Calculated properties

crystal; space group; system; theory; remark; work function φ [eV]
rhombohedral ScHfP2(11-20) slab; R-3m, rhombohedral; 12.9 Å slab; HSE12s; -; 3.79
Ti3TaNb; -; film with its surfaces parallel to the (110) planes, approximately 10 Å thick, indexed in the unit cell of the ordered structure; BEEF-vdW; -; 3.79
hexagonal LuAuSi(11-20) slab; P-6m2, hexagonal; 8.5 Å slab; r²SCAN; -; 4.34
MoRu2Ni2; I4mm; (110) surface, 5.5 Å film; r²SCAN+rVV10; -; 4.81
TiTaMo2; Cmcm; (001) surface, 6.7 Å film; r²SCAN+SOC; -; 4.72
hexagonal Sc3IrGa5(10-10) slab; P-62m, hexagonal; 11.4 Å slab; HISS; -; 3.67
monoclinic Ag2Zn3Ga2(1 0 0) slab; C2/m, monoclinic; 4.3 Å slab; r²SCAN+SOC; -; 4.28
trigonal Co2AuCuSn4(10-10) slab; P-3m1, trigonal; 3.5 Å slab; PBEsol; -; 4.45
AlP3; -; film with its surfaces parallel to the (10-11) planes, ~10 Å thick, outermost Al replaced by Ge; HSE06; doubtful: this k-mesh is coarse for a metal; 4.47
TaCoAl2; P4/mmm; (110) surface, 6.0 Å film; HSE06; doubtful; 4.38
orthorhombic FeCo2B(0 1 0) slab; Pnma, orthorhombic; 6.5 Å slab; r²SCAN; -; 4.11
Nb2W2Mo3; C2/m; (100) surface, 5.0 Å film; PBEsol; -; 4.09
SrZn2Sn2; P21/m; (100) surface, 14.0 Å film; PBEsol; -; 3.73
tetragonal Ta5Sb4(0 0 1) slab; I4/m, tetragonal; 7.0 Å slab; HSE06; -; 4.58
Nb6VPd; I4/mmm; (100) surface, 4.6 Å film; optB88-vdW; -; 4.49
orthorhombic Ag3SeF2(0 1 0) slab; Immm, orthorhombic; 7.7 Å slab; r²SCAN; doubtful; 5.10